DFT results

At the PBEsol level, the (010) surface of Hf2Se3 in P21/m (7.3 Å film) shows a surface energy of 0.82 J/m^2.